crystal & case & method & remark & n-type Schottky barrier shift at the top interface with respect to the stoichiometric case [eV] \\
\hline
orthorhombic (Pca2_1) ZrO₂(001) ferroelectric capacitor with W(110) electrodes at zero bias & thickness 8 cation planes, bcc W matched in-plane to the film, ideal abrupt single-domain model, P measured from the cubic fluorite reference, per outermost cation at the top interface 1/2 O taken out and 1/2 F put in, P directed at the top interface & RPBE on r2SCAN+rVV10 geometries & not checked against measurements & -0.37 \\
a shorted capacitor of polar (Pca21) Hf0.5Zr0.5O2 (001) between N-ended TiN(111) electrodes & 8 cation planes thick, ordered alloy, rock-salt TiN strained to fit the film, abrupt single-domain model, polarization counted from cubic fluorite, with 1/2 O added for each outermost cation at its top interface, polarized toward the top interface & r2SCAN+rVV10 & not checked against measurements; an electrode reconstructed; an electrode reconstructed in the reference capacitor & -1.58 \\
MFM capacitor at V = 0 (film: Pca21 HfO₂ (001), both electrodes: TiN (111) with Ti termination) & 8 cation planes thick, rock-salt TiN strained to fit the film, abrupt single-domain model, polarization counted from cubic fluorite, with 1/2 O removed for each outermost cation at its top interface, polarized toward the top interface & LDA on r2SCAN+rVV10 geometries & not checked against measurements; electrons in the film probably pin an interface's barrier & -0.70 \\